First-principles data

monoclinic BaPdO3 in C2/m by r²SCAN -> shortest Pd–X distance (X any atom) 2.008 Å